DFT results

With one-shot HSE06 on r2SCAN+rVV10 orbitals and geometries, we obtain for a free-standing (100) film of 8 cation layers cut from anatase (I41/amd) TiO2 (2×1 cell, with 4 NH3 taken up on each face per 72 Å² cell) (remark: not checked against measurements; sensitive to the arrangement of H; one-shot gaps come out too wide in this compound; the k-mesh can miss a band edge) an EA (bulk band edge, mean of both faces) of 1.51 eV.
Calculations on the reaction Al(CH3CH(CH2)CH3)3I* → Al(CH3CH(CH2)CH3)2I* + CH3CH(CH2)CH3* on Al/Cu-terminated θ-CuAl2(101) with r2SCAN+rVV10//rev-vdW-DF2 (remark: the same calculation in rev-vdW-DF2 missed its lab check; an earlier saddle may be higher; only an estimate, as no saddle converged) yield an Ea from the adsorbed reactant of 0.28 eV.
With r2SCAN, we obtain for a periodically ordered alloy containing 1 Bi_As per 8 As lattice sites in GaAs (gallium monoarsenide) (F-43m) (neutral Ga8As7Bi cell of symmetry F-43m, in tension along [111], other stresses relaxed) a transverse strain ε_[1-10] under an applied tensile strain of 1% of -0.2 %, a transverse strain ε_[1-10] under an applied tensile strain of 2.5% of -0.4 %, a transverse strain ε_[1-10] under an applied tensile strain of 5% of -0.7 %, a transverse strain ε_[1-10] under an applied tensile strain of 7.5% of -1.0 %, a transverse strain ε_[1-10] under an applied tensile strain of 10% of -1.2 % and a transverse strain ε_[1-10] under an applied tensile strain of 12.5% of -1.3 %.
With PBEsol on r2SCAN+rVV10 geometries, we obtain for a free-standing (100) film of 6 cation layers cut from antipolar orthorhombic (Pbca) HfO2 (indexed on a 10.0 × 5.2 × 5.0 Å cell, at -1.5% biaxial strain, bare) (remark: not checked against measurements; it may have no barrier to the lower form; only metastable) a specific surface energy (mean of both faces, relative to the equally strained crystal) of 2.1 J m-2, an excess energy over the strain-free bulk monoclinic polymorph (P21/c) of 611.3 meV per cation and a magnitude of the vacuum-level step across the film of 0.36 eV.
With PBEsol on HSE06 geometries, we obtain for a complex of a substitutional Li impurity at the Al site and a N monovacancy (Li_{Al}–V_{N}) in wurtzite aluminium nitride (P6_3mc) (charge 0, spin 1/2, about Cs symmetry, nucleus: Li with 3 N at 1.94 to 1.96 Å, part of the defect, 3.42 Å from the atom with the most spin) a ⁷Li isotropic hyperfine coupling constant of 0.38 MHz, a ⁷Li dipolar hyperfine coupling T (A∥ = a_iso + 2T) of 1.46 MHz, a ⁷Li quadrupole coupling constant (QCC) of -0.40 MHz and an integrated spin magnetization in the atom's Voronoi volume of 0.074 electrons.
Calculations on the band of the O-H stretch of hydrogen-bonded OH bonded to Si (one mode per cell) at the reacting site after the step O-HfI3* + NH3 → O-HfI2(NH2)* + HI (earlier: HfI4 binds at O-H and loses I as HI) on (101) surface of α-cristobalite SiO2 with 4.9 Q³ silanols/nm² (1.6 nm² cell) with PBEsol (remark: not checked against measurements; another conformer than in r2SCAN+rVV10; the product may have lower forms; rough, from few k-points) yield an absolute IR intensity A per cell (E ∥ surface, both directions summed) of 2400 km/mol.
Calculations on an O atom (bonded to 3 In and 1 Zn; 3.65 Å from the defect) at an O vacancy with one H 4.1 Å away (charge -1; as H on metal; the missing O was bonded to 3 In and 1 Ga; the metals nearest to the vacant site are In at 1.6 Å, In at 1.7 Å, In at 2.5 Å, In at 3.3 Å and In at 3.4 Å) in amorphous indium gallium zinc oxide with an atomic ratio of In:Ga:Zn = 4:1:1 with HSE06 on r2SCAN geometries (remark: such values missed their lab check; a learned potential made the glass; it may ionize in a larger cell; metals trap two of the electrons, and in HSE06 such forms are almost never as stable as charge +1) yield a ¹⁷O C_Q of 2.69 MHz.
Calculations on an O atom (bonded to 2 Ga and 1 Zn; 3.97 Å from the defect) at interstitial H (charge +1; as a hydroxyl; nearest metals Ga at 2.3 Å, Ga at 2.4 Å, Ga at 2.6 Å, Ga at 3.3 Å and Ga at 3.3 Å) in amorphous gallium-zinc oxide (2:1 Ga:Zn) with HSE06 on r2SCAN geometries (remark: such values missed their lab check; a learned potential made the glass) yield a ¹⁷O C_Q of 4.97 MHz.